First-principles data

Task: estimate the r2SCAN+U result for trigonal NiSnTeO6 (P-31c, no. 163).
Answer: electron occupation of the 5s subshell per tellurium atom 0.7, occupied Te 5s band centre relative to the VBM -9.64 eV, electron occupation of the 5p subshell per tellurium atom 1.2, occupied Te 5p band centre relative to the VBM -5.45 eV, electron occupation of the 2p subshell per oxygen atom 5.0 and occupied O 2p band centre relative to the VBM -2.68 eV

Task: estimate the r2SCAN+U result for BaCuFeCmO5 (P4mm).
Answer: per-atom curium 6d orbital population (occupied states) 1.2, centroid of the occupied Cm 6d PDOS (VBM set to zero) -3.95 eV, per-atom curium 5f orbital population (occupied states) 7.1, centroid of the occupied Cm 5f PDOS (VBM set to zero) -1.33 eV, electron occupation of the 2p subshell per oxygen atom 5.1 and occupied O 2p band centre relative to the VBM -3.18 eV

Task: estimate the r2SCAN+rVV10 result for monoclinic C3H9ClN2O2 (P2_1, no. 4).
Answer: electron occupation of the 2p subshell per nitrogen atom 4.0, occupied N 2p band centre relative to the VBM -6.04 eV, electron occupation of the 3p subshell per chlorine atom 5.7 and occupied Cl 3p band centre relative to the VBM -0.53 eV

Task: estimate the r2SCAN+rVV10 result for monoclinic cesium rubidium uranium sulfide (Cs3Rb2US6) (C2/m, no. 12).
Answer: electron occupation of the 5p subshell per cesium atom 6.0, centroid of the occupied Cs 5p PDOS (EF = 0) -7.95 eV, electron occupation of the 4p subshell per rubidium atom 6.0, centroid of the occupied Rb 4p PDOS (EF = 0) -9.93 eV, electron occupation of the 6d subshell per uranium atom 2.9 and electron occupation of the 5f subshell per uranium atom 2.8

Q: What does r2SCAN+rVV10 give for monoclinic palladium rhodium telluride (PdRhTe4) (P2/m, no. 10)?
A: The electron occupation of the 5p subshell per tellurium atom is 4.1 and the centroid of the occupied Te 5p PDOS (EF = 0) is -3.30 eV.

Task: estimate the r2SCAN+rVV10 result for RbTl2BSe3 (P21/m).
Answer: electron occupation of the 4p subshell per rubidium atom 6.0, occupied Rb 4p band centre relative to the VBM -11.09 eV, electron occupation of the 6s subshell per thallium atom 1.8, occupied Tl 6s band centre relative to the VBM -4.76 eV, electron occupation of the 6p subshell per thallium atom 1.0 and electron occupation of the 2p subshell per boron atom 2.3

Task: estimate the r2SCAN+rVV10 result for tetragonal barium silver telluride (BaAg4Te3) (P4/mmm, no. 123).
Answer: electron occupation of the 4d subshell per silver atom 9.9, occupied Ag 4d band centre relative to the VBM -4.37 eV, electron occupation of the 5p subshell per barium atom 6.0, occupied Ba 5p band centre relative to the VBM -14.19 eV, electron occupation of the 5s subshell per tellurium atom 1.8 and occupied Te 5s band centre relative to the VBM -11.50 eV

Q: What does r2SCAN give for SrMgAgZn (R3m)?
A: The electron occupation of the 4d subshell per silver atom is 9.9, the centroid of the occupied Ag 4d PDOS (EF = 0) is -5.23 eV, the electron occupation of the 3d subshell per zinc atom is 10 and the centroid of the occupied Zn 3d PDOS (EF = 0) is -7.46 eV.